First-principles data

- CCHCHCHCC adsorbed on Mo(321): rev-vdW-DF2 sum of net atomic Bader charges over the adsorbate -2.56 e, change in work function due to adsorption of one adsorbate per 1.11 nm² -0.27 eV, ω_max of the adsorbate (harmonic) 3058 1/cm
- cyclo[C(CHCH3)CHCHCHCHCH] adsorbed on Ru(0001) precovered with 2.0 CN per nm², surface cell area 1.02 nm²: rev-vdW-DF2 sum of net atomic Bader charges over the adsorbate -0.32 e, adsorption-induced work function shift Δφ -1.12 eV, ω_max of the adsorbate (harmonic) 3075 1/cm